Calculated properties

solid Os(C9H12)(acac)2 (C9H12 has SMILES C1=CC2CC=CC(C1)C2), molecular crystal, P-1 symmetry, primitive-cell Z = 2, hypothetical structure with the Ru analogue as template by rev-vdW-DF2 (remark: this method missed its lab check on differences between like compounds; this functional's sublimation energies depend on the pseudopotentials) → magnitude of the static lattice energy (vibrations neglected) 138.3 kJ mol⁻¹, solid-to-gas enthalpy change at 298 K 133.1 kJ mol⁻¹, E_coh (relative to isolated molecules at the in-crystal geometry) 143.1 kJ mol⁻¹, energy of the gas-phase optimised molecule relative to the isolated molecule in its crystal conformation -4.8 kJ mol⁻¹
bilayer of a-Al2O3 on top of a-In3GaZn2O8, O atom (bonded to 3 Al at 1.79 to 1.94 Å; 4.3 Å from the defect's centre; 4.4 Å into the amorphous Al2O3 from the other interface) at an O vacancy (charge +2; 3.3 Å into the amorphous Al2O3 from the interface) in a stack by r²SCAN ΔSCF on HSE06 geometries (remark: atoms' shifts narrowly missed their lab check; one small model of the interface; includes a wider rearrangement of the stack) → O 1s BE shift (reference: mean peak position inside the amorphous Al2O3, defect absent) 0.97 eV
AlAs (F-43m), perfect screw dislocation, Burgers vector 1/2⟨110⟩, line along ⟨110⟩, core structure: shuffle set, in the middle of a six-membered ring, dipole array with cores 20 Å apart by HSE06 on r²SCAN geometries (remark: this method missed its lab check) → highest occupied level relative to the bulk VBM (bulk band gap 2.09 eV) 0.25 eV, lowest empty electronic level referenced to the bulk E_v (E_g,bulk = 2.09 eV) 1.95 eV
fluorinated α-Al2O3(0001), with 15.3 F per nm², ligand transfer F* + AlCl2(CH3) → Cl* + AlFCl(CH3), which hands Cl to a top Al atom (originally bonded to 3 O and 3 F), 1.37 nm² cell by ωB97M-V//r²SCAN+rVV10 (remark: r2SCAN+rVV10 missed its lab check on barriers; a surface atom is also pulled from its site) → activation energy from the adsorbed state 1.40 eV, transition state energy with respect to the separated reactants 0.98 eV, activation energy of the reverse reaction, measured from the adsorbed products 0.27 eV
atomic Cl adsorbed on Si-terminated NiSi2(111) precovered with 8.7 Cl per nm², 1.15 nm² cell by rev-vdW-DF2 (remark: the surface itself rearranges; the layer rearranges into a higher form than its reference, and a lower one may exist) → total net Bader charge summed over the adsorbate atoms -0.69 e, ΔWF on adsorption -0.05 eV, wavenumber of the stiffest harmonic adsorbate mode 332 cm^-1
InP (indium phosphide) (F-43m), (111)-oriented surface, asymmetric 20.5 Å slab cleaved across an interlayer gap of 2.56 Å to expose indium and phosphorus faces, positions optimized in the 1×1 cell, phosphorus face, P atom nearest the vacuum by DFT (r2SCAN) (remark: may depend on the slab's thickness) → outward displacement from the ideal bulk position -0.07 Å, magnitude of the lateral shift from the unrelaxed bulk position 0.00 Å, net Bader charge -0.74 e, minimum P-In distance 2.519 Å, atomic magnetic moment 0.14 Bohr magnetons
the gas-phase ligand exchange Rh(EtCp)(chd) + AlCl3 → Rh(chd)Cl + Al(EtCp)Cl2, chd: 1,3-cyclohexadiene by transition-state theory with Eckart tunneling on r²SCAN-D4//ωB97X-D3(BJ) (remark: not checked against measurements; in ωB97M-V at 300 °C it's limited by the products' separation, so only an upper bound; overstated, as the saddle lies below the reactants) → log10 of the high-pressure-limit rate constant (cm³ molecule⁻¹ s⁻¹) at 100 °C -26.4, log10 of the high-pressure-limit rate constant (cm³ molecule⁻¹ s⁻¹) at 200 °C -22.5, log10 of the high-pressure-limit rate constant (cm³ molecule⁻¹ s⁻¹) at 300 °C -20.0, log10 of the high-pressure-limit rate constant (cm³ molecule⁻¹ s⁻¹) at 400 °C -18.3
(0001) LaF3 surface, ligand transfer F* + SiBr(CH3)3 → Br* + SiF(CH3)3, which hands Br to a top La atom (originally bonded to 9 F), periodic surface cell, 1.33 nm² in area by ωB97M-V//r²SCAN+rVV10 (remark: r2SCAN+rVV10 missed its lab check on barriers; a more strongly bound state lies off this path; includes a rearrangement after desorption) → overall energy barrier, desorption included (largest energy rise from any state to any later state) 0.70 eV
the gas-phase protolysis Ta(OH)3F2 + H2O → Ta(OH)4F + HF by r²SCAN-D4//ωB97X-D3(BJ) (remark: the same calculation in ωB97M-V missed its lab check on transition metals' reaction enthalpies) → 298 K reaction enthalpy 41.1 kJ mol⁻¹
monoclinic (P21/c) HfO2 with Sc on 6.25% of the cation sites and Mo on 3.12% of the cation sites, stress-free, one quasi-random Hf29Sc2MoO64 cell by r²SCAN+rVV10 → mean static k value at fixed strain 18.1, minimum principal value of the static relative permittivity tensor at fixed strain 14.5, intermediate principal low-frequency dielectric constant at constant strain, ionic plus electronic 18.9, highest principal component of the static clamped-strain permittivity 20.8
the reaction SiH3Cl* → SiH3* + Cl* on Si-terminated Mo3Si(110) precovered with 8.9 Si per nm², 1.35 nm² cell by harmonic transition-state theory on rev-vdW-DF2 (remark: this method missed its lab check on clean surfaces' barriers) → lg(k_fwd/s⁻¹) at 200 °C 6.4, lg(k_fwd/s⁻¹) at 300 °C 7.3, lg(k_fwd/s⁻¹) at 400 °C 7.9, lg(k_rev/s⁻¹) at 300 °C, site-normalised, unit coverages 0.5, log10 of the probability of reaction per surface impingement from the gas at 300 °C -4.4
germanium (110) surface, fully hydrogen-terminated with one H per top Ge atom, after adsorbing 8.8 H per nm², removal of one surface atom as GeH2(g), periodic surface cell, 1.36 nm² in area by HSE06//r²SCAN+rVV10 (remark: not checked against measurements; a rebuilt layer, which a real surface needn't reach; an upper bound) → lowest removal energy found among the sites, with any ligands supplied by the surface 1.98 eV
wurtzite AlN, B-on-Al substitution next to a Zr-on-Al substitution, charge 0, spin 1/2, about C1 symmetry, nucleus: Zr with 5 N at 2.08 to 2.77 Å, part of the defect and with the most spin by hybrid DFT (HSE06) (remark: hardly checked against measurements for such a metal; much of the isotropic part may be the PAW potential's error; the isotropic part is numerically unsure by about 3 MHz; the orbital term is left out, and may be large; the isotropic part lacks core polarization) → ⁹¹Zr isotropic hyperfine coupling constant 50.8 MHz
the aqueous cleavage of the Sn-O bond of Sn(OH)3-OIn(OH)2(H2O) (a cluster model of an oxide of In, Ga, Zn or Sn, such as IGZO or ITO) by H3PO4, 3 further explicit waters, etchant at 1 mol/L, a path on which the metal first binds the new group by PBE0-D3(BJ)/SMD//B3LYP-D4 (remark: this method missed its lab check; includes the metal's uptake of water; the metal may hold too few waters; forms with a further bridge, which can be much lower, were left out) → Gibbs free energy of the first transition state (Sn-O bond formation) relative to the separated reactants at 25 °C -73.2 kJ mol⁻¹, relative free energy of the bond-intact second intermediate bearing a new non-aqua ligand on the metal (25 °C, sum of isolated reactants set to zero) -91.1 kJ mol⁻¹, ΔG‡ for Sn-O bond cleavage via TS3 measured from the separated reactants at 25 °C -77.1 kJ mol⁻¹
amorphous In-Ga-Zn-O (In:Ga:Zn = 1:1:4), Zn atom (bonded to 5 O; to 4 O without the defect; 3.98 Å from the defect) at an O vacancy (charge +2; the missing O was bonded to 4 Zn; nearest metals Zn at 1.9 Å, Zn at 2.0 Å, Zn at 2.2 Å, Zn at 2.5 Å and Zn at 3.4 Å) by HSE06 on r²SCAN geometries (remark: such values missed their lab check; a learned potential made the glass; includes a lasting rearrangement of the glass) → electric quadrupole interaction constant C_Q(⁶⁷Zn) 14.1 MHz
4H-SiC, F-on-C substitution next to a Ge-on-Si substitution, lowest-energy configuration for each charge state by DFT (r2SCAN) (remark: not checked against measurements) → defect relaxation volume for q = 0 8.8 Å^3, slope of the defect formation energy versus biaxial strain in the (001) plane (tensile positive) for charge state 0 -102 meV/%, lowest slope of formation energy vs. tensile strain among defect orientations, uniaxial stress along [100], charge 0 -101 meV/%, maximum ∂E_form/∂ε over orientations, uniaxial tension along [100] with lateral relaxation, charge state 0 75 meV/%
Cl_i in a melt-quenched a-InGaZnO4 model, dT/dt = -3 K/ps during the quench by DFT (r2SCAN) (remark: a learned potential made the glass; not checked against measurements; a lower hop is often missed; one hop doesn't show how mobile it is) → standard deviation over sites of the lowest single-hop barrier for Cl migration, charge -1 0.52 eV
rearranged, initially bare monoclinic ZrO2(001) surface at an adsorbed HBr coverage of 8.4 nm⁻², periodic surface cell, 1.07 nm² in area by RPBE//r²SCAN+rVV10 (remark: a rebuilt layer, which a real surface needn't reach) → ΔV_vac relative to the unmodified surface, referenced to the bulk-like potential in the slab interior 0.54 eV
bixbyite In2O3, N-on-O substitution next to a Zn-on-In substitution, charge +3, C1 symmetry, local vibrational mode: the 3rd highest of 3 by DFT (r2SCAN) → modal KE fraction (O neighbour, 1.35 Å from defect N) 0.40, modal KE fraction (O neighbour, 1.34 Å from defect N) 0.37, KE(defect N)/KE(mode) 0.19
the aqueous equilibrium [Hf(C3H2O4)(OH)4]²⁻ + C3H4O4 ⇌ [Hf(C3H2O4)2(OH)2]²⁻ + 2 H2O, ligand, in any protonation state: malonate by ωB97M-V/SMD//B3LYP-D4 with no outer waters (remark: not checked against measurements, and ωB97M-V/SMD's mean absolute error on binding constants is 9.3 log units) → log10(K_eq) at T = 25 °C 15.0, standard Gibbs free energy of reaction at 25 °C -85.9 kJ mol⁻¹
reaction Ru(tmm)(CO)* → Ru(CO)* + tmm* on Al/Ru-terminated RuAl(110), tmm: trimethylenemethane by harmonic transition-state theory on rev-vdW-DF2 (remark: this method missed its lab check on barriers; no saddle, and the path may rise further) → lg(k_fwd/s⁻¹) at 200 °C 5.1, lg(k_fwd/s⁻¹) at 300 °C 6.5, lg(k_fwd/s⁻¹) at 400 °C 7.4, lg(k_rev/s⁻¹) at 300 °C, site-normalised, unit coverages 12.9
ring scission of cyclo[CCHCHCHCH]* giving the open chain CHCHCHCHC* on Si-terminated Mo5Si3(110) by r²SCAN+rVV10//rev-vdW-DF2 (remark: not checked against measurements) → reaction energy E_rxn, non-interacting separate adsorbates 0.04 eV
Mo substituting for Ru at the RuAl(110)/Si-terminated 3C-SiC(111) coincidence interface, interfacial solute density of one atom per 1.64 nm², 13:20 surface cells in coincidence at 16.1°, SiC side strained by 0.8% and -1.3% by DFT (r2SCAN) (remark: this method missed its lab check; an idealized interface, with no sites tried inside the SiC; the host has moments that may be an artifact) → Δ(2γ_int) per solute atom in the Rice-Wang model, solute on the RuAl fracture surface (negative = embrittling) -0.41 eV, solute effect on work of separation, ΔW_sep per unit area, solute on the RuAl cleavage surface -0.04 J/m2
layered hexagonal AlN alloyed with Ca and Hf (16.7% and 16.7% of the cation sublattice, respectively), flat layers imposed, in-plane cell vectors of the wurtzite phase's (0001) plane scaled by -1% biaxial strain, one special quasi-random Al32Ca8Hf8N48 cell by r²SCAN+rVV10 (remark: not checked against measurements) → cell length a 3.265 Å, lattice constant c 4.713 Å